Calculated properties

Task: estimate the r2SCAN meta-GGA result for GaSbO4 (C2/m) (+2.25% shear strain between [010] and [001]).
Answer: calculated Eg^dir 2.226 eV